{"formula": "MgNb3Fe8", "sg": "R3m", "xc": "r²SCAN", "mean Bader basin volume V_Bader of Mg [Å³]": 5.3, "mean Bader basin volume V_Bader of Nb [Å³]": 15.6, "mean Bader basin volume V_Bader of Fe [Å³]": 13.9}